compound	case	theory	remark	binding energy (positive if bound) relative to 2 separate atoms of interstitial H 4.8 Å into the amorphous Al2O3 (Fermi level at the VBM of monolayer WSe2) [eV]
O vacancy decorated with 2 H atoms in the interfacial region of amorphous Al2O3 on monolayer WSe2	1.7 Å into the amorphous Al2O3 from interface 1	HSE06+D3(BJ)	one site in one model; a lower structure may be missing; includes a wider rearrangement of the stack; not checked against measurements	0.20